* O vacancy with Mg in place of Hf beside it near the interface of amorphous HfO2 on amorphous In2O3, 0.6 Å into the amorphous In2O3 from interface 1: HSE06 hybrid DFT (remark: one site in one model; one charge is only metastable; a nearby site is lower; a lower state of another sort isn't counted; this method missed its lab check) E(0/-1) − E<sub>V</sub>, with E<sub>V</sub> of amorphous In<sub>2</sub>O<sub>3</sub> 3.33 eV